DFT results

low quartz (SiO₂), Zr–vacancy defect pair (Zr_Si–V_Si), charge state 0 by DFT (r2SCAN) (remark: such values missed their lab check) → O 1s binding energy shift relative to defect-free bulk in the initial-state approximation (single atom 3.8 Å from the defect centre) 0.33 eV, O 1s binding energy shift relative to defect-free bulk in the initial-state approximation (single atom 3.9 Å from the defect centre) 0.16 eV, Si 2p binding energy shift relative to defect-free bulk in the initial-state approximation (single atom 4.0 Å from the defect centre) -0.35 eV
m-HfO₂, Mg–vacancy defect pair (Mg_Hf–V_O), defect charge -2, O site with CN = 4, host d(O–Hf) = 2.14–2.25 Å by DFT (r2SCAN) (remark: such values missed their lab check) → O 1s binding energy shift relative to defect-free bulk in the initial-state approximation (single atom 2.1 Å from the defect centre) -0.79 eV, O 1s binding energy shift relative to defect-free bulk in the initial-state approximation (single atom 2.2 Å from the defect centre) -0.85 eV, O 1s binding energy shift from the defect-free crystal in the initial-state approximation, for one atom 2.3 Å from the defect centre (lower value of 2 site types at this distance) -0.95 eV, initial-state O 1s core-level shift (CLS, binding-energy scale) from pristine bulk for one atom in the shell 2.3 Å from the defect center, higher in value of the shell's 2 site classes -0.88 eV, O 1s binding energy shift relative to defect-free bulk in the initial-state approximation (single atom 2.9 Å from the defect centre) -0.33 eV, initial-state O 1s core-level binding energy shift relative to pristine bulk for an atom 3.1 Å from the defect center (3rd highest value among 3 inequivalent site types at that distance) -0.99 eV